Computed values

* PdAgSn2, (11-20) film, thickness ≈ 10 Å, Ga substituted for the outermost Sn: r²SCAN work function 4.23 eV